First-principles data

Calculations on vacancy-assisted palladium migration in ScAl$_3$ (Pm$\bar{3}$m) (replacing aluminum, paired with a vacancy on the Al sublattice, rich limits from elemental solids or vacancy formation energy falling to zero, secondary compounds ignored) with optB86b-vdW on r2SCAN geometries (remark: the same calculation in r2SCAN missed its lab check; diffusion in real samples may be far faster) yield a Q with thermal equilibrium vacancies (Al-rich limit) of 2.87 eV and a Q with thermal equilibrium vacancies (Sc-rich limit) of 2.23 eV.
Calculations on vacancy-assisted lithium migration in CoSi$_2$ (Fm$\bar{3}$m) (replacing silicon, paired with a vacancy on the Si sublattice, rich limits from elemental solids or vacancy formation energy falling to zero, secondary compounds ignored) with RPBE on r2SCAN geometries (remark: the same calculation in r2SCAN missed its lab check; an upper bound; a lower path may be missing; diffusion in real samples may be far faster) yield a Q with thermal equilibrium vacancies (Co-rich limit) of 2.72 eV and a Q with thermal equilibrium vacancies (Si-rich limit) of 3.34 eV.